First-principles data

- InGaZnO4 with an amorphous structure, Zn atom (bonded to 4 O; 3.08 Å from the defect) at interstitial H (charge +1; as a hydroxyl; nearest metals Ga at 2.3 Å, In at 2.6 Å, Ga at 2.6 Å, Zn at 2.7 Å and Ga at 2.9 Å): r2SCAN (remark: not checked against measurements; a learned potential made the glass; without the cell's charged background, about 0.2 eV higher per unit of positive charge; with the core hole its sign may differ) ΔEB(Zn 1s, initial state) with respect to the pristine-film Zn average 0.12 eV, ΔEB(Zn 1s, initial state) with respect to the same site in the defect-free cell 0.03 eV